## InGaSeTe in #69
PBE results
lowest optical-branch frequency at the BZ center (negative for an imaginary mode): -31.69 cm^-1